First-principles data

cubic cesium tin bromide by HSEsol => magnetic moment per atom 0.00 μ_B/atom
Sr3Ca2Fe3O12 (P1, #1) by r²SCAN+U => cell volume per atom 12.2 Å^3/atom
CsPaS3 (P63/mmc, #194) by r²SCAN+rVV10 => formation energy from the elements -1.83 eV per atom
K4Sr2SnAs4 (P63cm, #185) by r²SCAN+rVV10 => energy release (−ΔE) on reactive uptake of O2 7.92 eV per molecule, O2 uptake by weight in the first reaction step 3.6 %